Computed values

MACE-MPA-0 (machine-learned potential) run on Sc₄ZrRh₅ (space group P4/mmm), Ta_Zr defect, 1 in 4 finished: energy of substitution = 1.0 eV
HSE03 run on terbium oxytelluride (space group I4/mmm), (101) face, 7.4 Å film finished: largest on-site spin moment = 5.902 μ_B
PBEsol+DMFT run on Mn₃Ir (space group Pm-3m) finished: largest long-lived d-shell local moment in the paramagnetic state = 0.968 μ_B, largest instantaneous d-shell magnetic moment = 2.262 μ_B, quasiparticle mass renormalisation = 2.200
HSE06 run on Ba₃Se₂Po (space group P-3m1), (11-20) face, 9.5 Å film finished: calculated min. direct gap = 2.434 eV
r2SCAN run on GdPtAl4Ge2 (space group C2/m) finished: atomic volume = 20 Å^3/atom
PBEsol run on KSn₂S₄ (space group Cm) finished: formation enthalpy = -0.6 eV per atom
PBEsol run on Ba₂SrHf₂O₇ (space group I4/mmm), neutral Sr_Hf defect, 24-atom cell finished: total spin moment per cell = 2 μ_B, largest on-site spin moment = 0.295 μ_B
r2SCAN run on Zr₂N₂O (space group I4/mmm) finished: formation enthalpy = -2.4 eV per atom
PBEsol run on Sc₂TaNbPd₁₂ (space group I4/mmm) finished: atomic volume = 15 Å^3/atom
r2SCAN run on Na4H4ClF7 (space group Cm) finished: CBM effective mass = 0.55 m0
GAM run on Cu₃AsSe₄ (space group Pmn2₁), (110) face, 10.1 Å film finished: work function φ = 5.3 eV
OFR2 run on Cu₃BiSe₄ (space group Pmn2₁) (remark: doubtful: it includes the strain energy of another functional's geometry) finished: formation enthalpy = -0.2 eV per atom
TM run on TlCNS (space group Pbcm), (010) face, 13.3 Å film finished: electron affinity = 3.5 eV
r2SCAN-L run on TaW₃S₃Se₅ (space group Pm), neutral Se_S defect (site 1 of 3), 24-atom cell, from the pure elements (remark: doubtful: it includes the strain energy of another functional's geometry) finished: defect formation enthalpy ΔHf = 0.6 eV
MS-PBEl run on SnSi₁₅ (space group P3m1), neutral v_Si defect (site 8 of 15), 64-atom cell, Sn-rich (remark: doubtful: it includes the strain energy of another functional's geometry) finished: defect formation enthalpy ΔHf = 3.6 eV
PET-OMat-S (machine-learned potential) run on CaAuZn3 (space group I4mm) finished: VRH shear modulus G = 12.53 GPa, Hill-averaged Young's modulus = 35.10 GPa, C11 = 62.86 GPa, C12 = 51.17 GPa, C13 = 58.32 GPa, C33 = 85.79 GPa
r2SCAN+D3(BJ) run on InAlS₃ (space group Cmc2₁) finished: a-axis lattice constant = 3.760 angstrom, unit cell dimension b = 19.25 angstrom, unit-cell edge length c = 6.133 angstrom, mass per unit volume = 3.562 g/cc, mean distance to the closest neighbouring atom = 2.309 angstrom, avg. NN distance (S) = 2.264 angstrom
r2SCAN run on Sb4Te3 (space group R-3m), Cd substituting for Sb (3-fold site), 1 in 16 (remark: doubtful: it includes the strain energy of another functional's geometry) finished: energy of substitution = 0.5 eV
PBEsol run on Pd₃AgO₆ (space group Cmmm) finished: DOS within ~0.4 eV of EF = 0.342 states/eV per atom
r2SCAN+SOC run on MgSc₄Ir₂Cu (space group R-3m), neutral v_Sc defect (next to 1 Cu, 4 Ir, 3 Mg and 6 Sc), 32-atom cell finished: DOS within ~0.4 eV of EF = 0.610 states/eV per atom
MS-PBEl run on CdSnAsSb (space group R3m), (11-20) face, 6.7 Å film (remark: doubtful: it includes the strain energy of another functional's geometry) finished: specific surface energy = 0.4 J m-2
LDA run on orthorhombic magnesium tin nitride, (100) face, 14.8 Å film (remark: doubtful: it includes the strain energy of another functional's geometry) finished: specific surface energy = 1.9 J m-2
r2SCAN+rVV10 run on Co₂Pt₆Ni (space group Fmmm), (010) face, 22.5 Å film (remark: doubtful: it includes the strain energy of another functional's geometry) finished: specific surface energy = 2.1 J m-2
r2SCAN run on CaFeO₂Cl (space group C2/m), (100) face, 9.4 Å film (remark: not the ground state) finished: specific surface energy = 0.7 J m-2